With r²SCAN, we obtain for NbIrCo [P63/mmc] a formation enthalpy of -0.38 eV/atom.